PET-OMat-S (machine-learned potential) run on Zr4Mo4Al3Ga (space group Amm2, orthorhombic) finished: cell volume per atom = 18 Å³/atom